Computed values

According to r²SCAN, Ba₃SrIn in Pmma has an average QTAIM atomic volume of Ba of 44.4 Å³, an average QTAIM atomic volume of Sr of 70.3 Å³ and an average QTAIM atomic volume of In of 62.5 Å³.
According to r²SCAN, ScNi₇ in P6̄m2 has an average QTAIM atomic volume of Sc of 9.1 Å³ and an average QTAIM atomic volume of Ni of 11.8 Å³.
According to r2SCAN+rVV10, Rb₂PrCl₅ in Pnma has an average QTAIM atomic volume of Rb of 26.4 Å³, an average QTAIM atomic volume of Pr of 19.2 Å³ and an average QTAIM atomic volume of Cl of 32.5 Å³.
At the r²SCAN level, K2Nd2IrO7 in R-3c shows an average QTAIM atomic volume of K of 17.6 Å³, an average QTAIM atomic volume of Nd of 16.7 Å³, an average QTAIM atomic volume of Ir of 10.3 Å³ and an average QTAIM atomic volume of O of 14.0 Å³.